Computed values

PBEsol+SOC run on Ca3GdNP2 [Immm] finished: net magnetic moment = 0.99 μB/atom
DFT-PBEsol run on MnB2 [P6/mmm], +2.4% uniaxial strain along [0001] finished: net magnetic moment = 0.00 μB/atom; vs observed: unstrained MnB2 (AlB2 type, P6/mmm): saturation moment per atom = 0.0633 μB
DFT-HSE06 run on Lu2V2O7 [Fd-3m], on the lattice of Lu2Zr2O7 finished: net magnetic moment = 0.18 μB/atom; vs observed: unstrained Lu2V2O7 (pyrochlore, Fd-3m): saturation moment per atom = 0.169 μB (4.2 K)
DFT-r2SCAN run on MoMnGe [P6̄2m] finished: net magnetic moment = 1.06 μB/atom
DFT-HSE06 run on FeS [P-6m2], at 6 GPa (remark: not the ground state) finished: net magnetic moment = 1.89 μB/atom
HSEsol run on Mn₂Co₃NiAu₂N [Fmm2], -1.5% biaxial strain parallel to (001) finished: net magnetic moment = 1.58 μB/atom
GAM run on CoNi₆Sb [P4/mmm], +0.5% biaxial strain parallel to (110) finished: net magnetic moment = 0.56 μB/atom
DFT-PBEsol run on MnCo₂Pb [Fm3̄m], constrained to the MnCo₂Sn lattice finished: net magnetic moment = 1.26 μB/atom
LDA (VWN) run on Fe₆GaGe [P4/mmm] finished: net magnetic moment = 1.66 μB/atom
DFT-r2SCAN run on VMnCo4Ga2 [R-3m] finished: net magnetic moment = 0.82 μB/atom
AM05+SOC run on MgMnSi [P4/nmm], under uniaxial strain of -1.2% in the [001] direction finished: net magnetic moment = 0.55 μB/atom
DFT (LDA) run on Mg₃MnO₄ [Pmmm] finished: net magnetic moment = 0.00 μB/atom
r2SCAN+rVV10 run on Fe4PtPdNi2 [Cmmm] finished: net magnetic moment = 1.77 μB/atom
MVS run on PuRu₂Si₂ [Fmmm], +3.6% biaxial strain parallel to (001) (remark: not the ground state) finished: net magnetic moment = 0.00 μB/atom
DFT-PBEsol run on TiCo₄Cu [F4̄3m] finished: net magnetic moment = 0.65 μB/atom
DFT (LDA) run on K2AgMnBr6 [C2/m], spins ferromagnetic finished: net magnetic moment = 0.40 μB/atom